| compound | space group | functional | volume [Å³/atom] |
|---|---|---|---|
| ordered Sn0.5Ge0.5Pb4 | R3m, #160 | rev-vdW-DF2 | 41 |